FeCoV2O6 (space group P-1) was studied in PBE+U, where its largest spin moment on one atom equals 3.720 μB.
Within DFT (PBE), Ti3CoB8 (space group P6/mmm) is found to have a largest spin moment on one atom of 0.000 μB.
SnMnCaO₄ (space group Imma, No. 74) was studied in DFT-LDA, where its largest spin moment on one atom equals 4.372 μB.
Within HSE06 hybrid DFT, CrZrHfN₃ (space group P3m1, No. 156) (+0.75% uniaxial strain parallel to [1-100]) is found to have a largest spin moment on one atom of 2.469 μB.
FeMnO₃ (space group R3c, No. 161) was studied in TPSS (remark: not the ground state), where its largest spin moment on one atom equals 3.591 μB.
Experimentally, MnGeO3 (orthopyroxene (enstatite type), Pbca) has an ordered moment of 4.27 μB (for Mn, 1.1 K, second Mn sublattice, neutron diffraction). Within DFT (PBE), MnGeO₃ (space group R3c, No. 161) is found to have a largest spin moment on one atom of 4.386 μB.
Within r2SCAN+rVV10, Ti₂SrB₂O₇ (space group R32, No. 155) is found to have a largest spin moment on one atom of 0.933 μB.
Within DFT-LDA, VMoSe₄ (space group P-6m2, No. 187) (-2.25% (0001) biaxial strain) is found to have a largest spin moment on one atom of 0.622 μB.
Within DFT-LDA, hexagonal Gd₂O₃ is found to have a largest spin moment on one atom of 6.870 μB.
V₂PbF₈ (space group I4/mmm, No. 139) was studied in PBE+U, where its largest spin moment on one atom equals 1.930 μB.
RhNiAgF₆ (space group P4₂nm, No. 102) was studied in PBE+U, where its largest spin moment on one atom equals 1.850 μB.
PbFe3Mn4O12 (space group R-3) was studied in PBE+U, where its largest spin moment on one atom equals 4.260 μB.